First-principles data

Formula, Symmetry, System, Method, Remark, Result
monoclinic ZrO2, P21/c, "Nb on Zr's site next to a vacancy of O, charge -1, spin 1, on the O site with 4 Zr at a mean 2.21 Å, about C1 symmetry", r2SCAN on HSE06 geometries, -, net spin on all the Nb atoms 1.39 electrons; net spin on all the O atoms 0.41 electrons; net spin on all the Zr atoms 0.19 electrons
"Ir(111), with a quarter layer of O in fcc hollows (2×2)", -, "surface O atom (bonded to Ir, and to Si of the adsorbate; 0.8 Å above the adsorbate-free surface's top heavy atom) beside intact adsorbed SiCl2, coverage 0.98 per nm²", RPBE ΔSCF on r2SCAN+rVV10 geometries, "its lab check passed, but had no case like this; a bond of the surface opens", "core-level O 1s binding energy (from the Fermi level, calibrated to one measured line) 529.23 eV"
amorphous In-Ga mixed oxide with a molar In-to-Ga ratio of 1:2, -, "Ga atom (bonded to 4 O at 1.79 to 1.92 Å), defect-free quenched configuration #7", r2SCAN with semicore states, such values missed their lab check; a learned potential made the glass, quadrupole coupling C_Q of ⁷¹Ga 33.0 MHz
P-doped amorphous SiO2 (PSG) with eight Si atoms for every P atom (simulation cell Si₃₂P₄O₇₄), -, "reaction P-O + H2S → P-SH + H-O of one molecule with one P-O bond, at one typical 1.58 Å bond of the attacked PO4 unit, leaving O shared by 2 P with a bond angle of 132°, transition-state values", r2SCAN+rVV10, the glass is a bond-switching model; the highest of 2 saddles; a higher saddle may lie on the way, Bader charge of the attacked P 3.59 e; Bader charge of the leaving O -1.54 e; Bader charge of the molecule's S -0.35 e; Bader charge of the transferred H 0.53 e
gas-phase abstraction reaction of RhCl₃ with GeH₃ to give RhCl₂ and GeH₃Cl, -, -, ωB97M-V//ωB97X-D3(BJ), -, "Eckart tunneling factor at the highest transition state (100 °C, doublet path) 1; Eckart tunneling factor at the highest transition state (200 °C, doublet path) 1; Eckart tunneling factor at the highest transition state (300 °C, doublet path) 1; Eckart tunneling factor at the highest transition state (400 °C, doublet path) 1"
H-terminated Si(100)-(2×1) (one H per dimer atom), -, "etch step (*Si)2(*SiH)SnH + H2O2(g) → (*Si)(*SiH)SnH(OH) + *Si(OH) (H2O2 breaking the Sn-Si back bond; Sn in place of the reacting Si atom), 1.18 nm² surface cell", HSE06-D3(BJ)//r2SCAN+rVV10, "its k-points omit Γ, so the gap may be too wide", "computed gap of the thin slab with its surface states (before the step) 2.08 eV; highest occupied level of the slab (before the step, relative to vacuum) -5.39 eV; lowest unoccupied level of the slab (before the step, relative to vacuum) -3.31 eV; computed gap of the thin slab with its surface states (with the products adsorbed) 2.19 eV"
F_O in amorphous In-Ga-Zn-O (In:Ga:Zn = 1:4:1), -, site-averaged, DD-PBE0 + transition-state theory with r2SCAN prefactors, a learned potential made the glass; not checked against measurements; a lower hop is often missed; one hop doesn't show how mobile it is, "log10 of the lowest-barrier hop's rate per second (charge +1, F moves to another place, at 100 °C) -9.0; log10 of the lowest-barrier hop's rate per second (charge +1, F moves to another place, at 250 °C) -2.7; log10 of the lowest-barrier hop's rate per second (charge +1, F moves to another place, at 400 °C) 0.7"
wurtzite gallium nitride, P6₃mc, "Sn-H pair (Sn_Ga–Hᵢ), spin magnetic moments of 0 and 1 μB in charge states +2 and +1, respectively, metastable in charge state +2", DD-r2SCAN + one-dimensional multiphonon theory with HSE06 coupling, "one charge is never the lowest (negative U); the pair isn't bound at some charges; one vibration describes it poorly; from an extrapolated curve; other routes probably dominate; such values missed their lab check badly, and real capture can be far faster", direct multiphonon capture cross-section at 300 K (electron capture at charge +2) 1.2e-13 cm²
H₂F₃⁻-induced silicon–oxygen bond cleavage in Si(OH)₃–OB(OH)₃⁻ (a molecular model of borosilicate glass) in aqueous medium, -, "with 3 extra explicit water molecules and 1 M etchant, via an associative route", ωB97M-V/SMD//B3LYP-D4, this method missed its lab check; continuum solvation is poor at so high a charge, electronic energy of the reactant complex relative to the separated reactants -81.4 kJ/mol; electronic energy of the first transition state relative to the separated reactants (Si-F forms) -47.6 kJ/mol; electronic energy of the first intermediate relative to the separated reactants (adduct) -54.8 kJ/mol; electronic energy of the second transition state relative to the separated reactants (H transfer) -48.8 kJ/mol; electronic energy of the second intermediate relative to the separated reactants (adduct) -79.4 kJ/mol; electronic energy of the third transition state relative to the separated reactants (Si-O breaks) -74.8 kJ/mol
amorphous In-Zn mixed oxide with a molar In-to-Zn ratio of 1:2, -, "O atom (of a hydroxyl; neighbours Zn at 1.96 Å (which has 5 O), Zn at 2.02 Å (4 O), Zn at 2.03 Å (4 O); H at 0.968 Å; 0.97 Å from the defect) at interstitial H (charge +1; as a hydroxyl; nearest metals Zn at 2.5 Å, Zn at 2.6 Å, Zn at 2.6 Å, Zn at 2.7 Å and Zn at 2.9 Å)", DFT-r2SCAN, "not checked against measurements; a learned potential made the glass; without the cell's charged background, about 0.2 eV higher per unit of positive charge; with the core hole its sign may differ", initial-state O 1s binding-energy shift (relative to its element's mean in the defect-free film) 0.99 eV; initial-state O 1s binding-energy shift (relative to the same atom without the defect) 1.19 eV
α-cristobalite SiO₂(101) with a single-silanol density of 4.9 nm⁻², -, "band of the O-H stretch of hydrogen-bonded OH bonded to Si (one mode per cell) at the reacting site after the step O-SiMe3* + ZrCl4 → O-ZrCl3* + SiMe3Cl (earlier: SiMe3(NMe2) binds at O-H and loses NMe2 as HNMe2), cell area 1.6 nm²", r2SCAN+rVV10, such values missed their lab check in r2SCAN+rVV10; the product may have lower forms, harmonic wavenumber 3623 cm-1; harmonic wavenumber with D in place of H 2640 cm-1
cubic magnesium oxide (MgO), Fm3̄m, "B-vacancy pair (B_Mg–V_O), charge 0, spin 1/2, about Cs symmetry, nucleus: O with 1 B at 1.50 Å and 5 Mg at 2.09 to 2.40 Å, 1.5 Å from the atom with the most spin, mean of 2 alike", DFT-HSE06, -, principal ¹⁷O hyperfine value (smallest in size) -10.9 MHz; principal ¹⁷O hyperfine value (middle in size) -14.8 MHz; principal ¹⁷O hyperfine value (largest in size) -31.8 MHz; core-polarization part of the isotropic ¹⁷O hyperfine coupling 2.51 MHz
gaseous TiCpBr, -, name: bromo(cyclopentadienyl)titanium, binary-encounter-Bethe (BEB) theory on G0W0 levels//ωB97X-D3(BJ), not checked against measurements, "electron-impact ionization rate coefficient (Maxwellian electrons, kT = 2 eV) 1e-15 m³/s; electron-impact ionization rate coefficient (Maxwellian electrons, kT = 3 eV) 6.7e-15 m³/s; electron-impact ionization rate coefficient (Maxwellian electrons, kT = 5 eV) 3.6e-14 m³/s; electron-impact ionization rate coefficient (Maxwellian electrons, kT = 10 eV) 1.6e-13 m³/s"
amorphous In-Ga-Zn-O (In:Ga:Zn = 1:2:1), -, "Ga atom (bonded to 5 O and 1 H; to 5 O without the defect; 2.11 Å from the defect) at an O vacancy with one H 3.9 Å away (charge -1; as H on metal; the missing O was bonded to 1 In and 2 Ga; the metals nearest to the vacant site are In at 1.4 Å, Ga at 1.7 Å, Zn at 2.2 Å, Ga at 2.8 Å and Zn at 3.6 Å)", DFT-r2SCAN, "such values missed their lab check; a learned potential made the glass; metals trap two of the electrons, and in HSE06 such forms are almost never as stable as charge +1", quadrupole coupling C_Q of ⁷¹Ga 20.4 MHz; field-gradient asymmetry η 0.75
amorphous In-Ga-Zn oxide (In:Ga:Zn = 1:1:2), -, metal with a share of the trapped electrons at interstitial H (charge -1; with two electrons trapped on metals), LAK ΔSCF on r2SCAN geometries, not checked against measurements; a learned potential made the glass; some sites may ionize in a larger cell; most sites include a lasting rearrangement of the glass; most sites are probably less stable than at charge +1, scatter (1σ) of the core-level Zn 2p binding-energy shift (over 11 sites where that is Zn) 0.30 eV
vacancy-mediated diffusion of substitutional Co paired with a vacancy on the Al sublattice along the Σ3 (111)[11̄0] symmetric tilt boundary of CsCl-type IrAl, -, -, DFT-PBEsol, not checked against measurements; the defect probably lies lower away from the boundary; its electronic state is unsure, "migration barrier in the easiest direction minus the bulk's -2.04 eV; migration barrier in the easiest direction minus the bulk's, plus the segregation energy 0.06 eV"
ordered Hf₀.₅Zr₀.₅O₂, Pc, "La-Y pair (La_Zr–Y_Hf), ferroelectric orthorhombic phase with alternating (001) planes of Hf and Zr, q = 0", DFT-r2SCAN, -, Bader charge of O (one atom 1.3 Å from the defect's centre) -1.33 e; Bader charge of O (one atom 1.6 Å from the defect's centre) -1.35 e; Bader charge of O (one atom 2.6 Å from the defect's centre) -1.30 e; Bader charge of O (one atom 2.8 Å from the defect's centre) -1.35 e; Bader charge of O (one atom 2.9 Å from the defect's centre) -1.33 e; Bader charge of O (one atom 3.0 Å from the defect's centre) -1.37 e
hydroxylated hexagonal La₂O₃(0001) surface with 10.0 OH/nm², -, "band of the La-O stretch of O bonded to Hf and three La (mixed with the La-O stretch of OH bonded to three La; the lower in wavenumber of 2 such; one mode per cell) at the reacting site after the step O-H* + O-HfCl3* → (O)2HfCl2* + HCl (earlier: HfCl4 binds at O-H and loses Cl as HCl), cell area 1.2 nm²", DFT-PBEsol, "not checked against measurements; one of several forms of this termination; the product may have lower forms; less sure, as it couples to atoms that were held; rough, from few k-points", "infrared intensity (per cell, summed over both in-plane directions) 56 km/mol"
C_O defect in an a-HfO₂/a-SiO₂ stack between TiN(001) electrodes with 1.7 surplus O/nm², -, "in the electrode's outer plane at interface 2 (with the amorphous SiO2), at a site bonded to 1 Si + 1 Ti, 8.6×10¹³ per cm²", DFT-r2SCAN, one site in one model; the defect moves or rebonds away from this site; includes a wider rearrangement of the stack; only its sign was checked against measurements, shift of the electron barrier (positive if the effective work function rises) 0.05 eV
gas-phase dissociation AsMe2(SiMe3) → AsMe2 + SiMe3, -, -, B2GP-PLYP-D3(BJ)//ωB97X-D3(BJ), not checked against measurements, bond dissociation energy at 0 K 2.83 eV
"α-In₂Se₃-type GaInSe₃ QL, atomic order Se-Ga-Se-In-Se (bottom first)", -, "ref. polar phase with the 4-coordinated metal on the bottom, AbCaB stacking with both metals 6-coordinated and the central anion centred, polar-phase lattice constant", DFT-PBEsol, not checked against measurements, energy relative to the polar form 410.34 meV per 5-atom cell
InGaZnO₄ (amorphous), -, "In atom (neighbours O at 2.11, 2.13, 2.17 and 2.23 Å; H at 1.79 Å; nearest metal Zn at 3.02 Å; 1.79 Å from the defect) at an O vacancy with one H 2.3 Å away (charge -1; as H on metal; the missing O was bonded to 3 In and 1 Ga; the metals nearest to the vacant site are In at 1.9 Å, In at 1.9 Å, Ga at 2.1 Å, In at 2.6 Å and Ga at 3.6 Å)", LAK ΔSCF on r2SCAN geometries, "not checked against measurements; a learned potential made the glass; it may ionize in a larger cell; metals trap two of the electrons, and in HSE06 such forms are almost never as stable as charge +1; without the cell's charged background, about 0.2 eV higher per unit of positive charge", core-level In 3d binding-energy shift (relative to its element's mean in the defect-free film) 0.23 eV
(112̄1)/[11̄00] symmetric tilt GB in hcp Ti, -, "tension ⊥ GB, T = 0 K, fixed lateral cell, 36-site bicrystal, min. width 5.1 Å, GB–GB distance 13 Å, E_cut 450 eV, ε vs. clean bicrystal length, tension > 0", DFT-PBEsol, a lower structure of the boundary may exist; the cell's two boundaries interact; not fully relaxed, normal stress (at 36% strain) 12.9 GPa
bare W(110), -, "N atom (bonded to 2 N, and to W of the surface) of intact adsorbed benzotriazole, coverage 0.88 per nm²", r2SCAN on r2SCAN+rVV10 geometries, -, "Bader charge of N (ground state) -0.40 e; Bader charge of N (with the core hole, counting its charge) -0.51 e; adsorbate's gain of Bader electrons with the core hole (which overstates the charge transfer) 0.82"